DFT results

Formula	Symmetry	Case	Functional	E$_{seg}$ per H atom (bulk → relaxed cleavage surface, negative values weaken cohesion) [eV]	Relative change in relaxed W$_{sep}$ vs. the pure crystal [%]
iridium	Fm-3m, cubic	(111) cleavage through a layer of interstitial H, hydrogen sheet concentration 15.63/nm², equivalent to 1 in each primitive planar cell, neutral supercell, split at an interlayer distance of 2.22 Å	PBEsol on rescaled r2SCAN geometries	-1.37	-64.7